- Sr2AlNbO6 in Fm-3m, As substituting for Nb, 1 in 4: r2SCAN meta-GGA computed largest spacing between adjacent energy levels near the Fermi level 3.326 eV, computed HOMO-LUMO energy gap ΔE$_{HL}$ 3.326 eV